Computed values

CsZr$_{10}$O$_4$N$_8$ (space group P2/m)
functional: DFT (r2SCAN)
magnetic moment: 0.00 μB per atom

Be$_5$Sb$_2$Te$_4$(103) slab (space group I$\bar{4}$m2)
functional: r2SCAN+rVV10
remark: may be polar
surface energy: 0.71 J/m²

TbLu$_3$Fe$_4$Si$_8$ (space group Pmm2)
functional: DFT (r2SCAN)
remark: 4f levels left out
calculated band gap: 0.00 eV

CdMn3Te4 (space group P-43m)
functional: hybrid DFT (HSE06)
calculated least direct gap: 2.47 eV
calculated band gap with spin-orbit coupling: 2.31 eV

ordered BeSe$_{0.5}$S$_{0.5}$ (space group P3m1)
functional: hybrid DFT (HSE06)
formation energy: -1.04 eV per atom

Ac$_3$AlSe$_6$ (space group Cmc2$_1$)
functional: DFT (r2SCAN)
electronic permittivity by r2SCAN: 5.56

Ca$_2$MgTe$_3$(10$\bar{1}$) slab (space group C2/m)
functional: r2SCAN+rVV10
surface energy: 0.42 J/m²

LiSr$_4$BiTe$_3$ (space group P$\bar{3}$m1)
functional: hybrid DFT (HSE06)
calculated least direct gap: 2.11 eV
calculated band gap with spin-orbit coupling: 0.68 eV

Sr$_3$GeSe$_3$S (space group R3m)
functional: r2SCAN+rVV10
binding energy of a hydrogen-like donor: 30.0 meV
orbital radius of a hydrogen-like donor: 20.2 Å
static permittivity that screens a point charge: 11.9

Ba3IrO6 (space group P21/c)
functional: r2SCAN+rVV10
density: 7.31 g/cm³
energy above competing phases: -38 meV/atom
cohesive energy: 5.46 eV/atom

CsSc$_{12}$Si$_2$Te$_{12}$ (space group P2$_1$/m)
functional: r2SCAN+rVV10
volume: 28.2 Å³ per atom

Ta$_4$PtZn$_2$(11$\bar{2}$2) slab (space group P6$_2$22)
functional: DFT (r2SCAN)
surface energy: 2.49 J/m²